| Formula | Case | Method | Remark | Result |
|---|---|---|---|---|
| rutile SnO2 | fluorine-nitrogen pair (FO–NO), in its lowest form at each charge | HSE06 | not checked against measurements | algebraically smallest eigenvalue of P_ij, the elastic dipole tensor, in the 0 charge state (positive if the crystal expands) 0.9 eV; intermediate eigenvalue of the elastic dipole tensor in charge state 0 (positive for lattice expansion) 5.7 eV; elastic dipole tensor, max. principal value (q = 0, > 0 for expansion) 8.1 eV |
| substitutional Ni at the Ta site 4.0 Å below the Al-terminated Al3Ta(110) surface | - | rev-vdW-DF2 | this method missed its lab check on pure metals | E_f(Ni_Ta) referenced to solid Ta and FM bulk Ni 0.81 eV |
| gas-phase dissociative electron attachment e⁻ + SnCl2(PMe3) → SnCl(PMe3) + Cl⁻ | - | r2SCAN-D4//ωB97X-D3(BJ) | not checked against measurements | minimum energy thermochemically required for the reaction at 0 K 0.43 eV |
| adsorbed titanium cluster of 4 atoms on the clean Ta-terminated θ-TaN(0001) surface | lowest form found, unreacted with the surface | r2SCAN+rVV10 | this method missed its lab check; the program warned about an electronic state; the slab's magnetism may be an artefact | per-atom dissociation energy of the supported cluster into isolated adatoms -0.14 eV; energy cost of splitting off one atom as an isolated adatom -0.28 eV; ΔE per atom relative to bulk metal -0.22 eV; per-atom atomization energy of the supported cluster, to free atoms and the bare surface 5.09 eV; fragmentation energy into adsorbed clusters of 2 and 2 atoms 0.56 eV |